Simulation summary

TaSi3C4 [P3m1]; DFT-PBEsol; lattice parameter along the a axis: 3.149 Å; lattice constant c: 10.55 Å